DFT results

When the (110) surface of TiO2-II in Pbcn (7.0 Å film) is calculated with DFT (r2SCAN), the surface energy σ is 1.00 J/m². When TiO2 (rutile, P42/mnm) is measured, the mean surface energy is 2.2 J/m² (calorimetry).

We ran DFT-PBEsol on the (11-20) surface of rhombohedral Cd2Zn3STe4 in R3m (8.6 Å thin film) and found that its EA is 3.77 eV.

When a neutral sulfur vacancy defect (Vac(S)) (site 3 of 5) in trigonal W2MoS5Te in P3m1 (36-atom host supercell) is calculated with rVV10 (remark: doubtful), the cell spin magnetic moment is 0.112 Bohr magnetons and the maximum site-projected spin moment is 0.027 Bohr magnetons.

When the (1 1 0) surface of tetragonal Sc2HfIn in P4/mmm (6.9 Å thin film) is calculated with DFT (LDA), the density of states within about 0.2 eV of the Fermi energy is 1.254 states/eV per atom.

When a neutral platinum vacancy defect (Vac(Pt)) (site 4 of 4) in tetragonal YSc2Pt9 in P4/mmm (24-atom host supercell) is calculated with hybrid DFT (HSE06), the density of states within about 0.4 eV of the Fermi energy is 0.505 states/eV per atom.

We ran DFT (LDA) on tetragonal Hf5Co4Pd in P4/mmm and found that its density of states within about 0.2 eV of the Fermi energy is 1.059 states/eV per atom, its electron spin polarization in an energy window around EF is -5.59 % and its maximum site-projected spin moment is 0.365 Bohr magnetons.

We ran DFT (LDA) on BiInMn2O6 in R3 and found that its maximum site-projected spin moment is 4.293 Bohr magnetons.

When RhSn2 in Fm-3m is calculated with DFT-PBEsol, the formation energy is -0.45 eV/atom.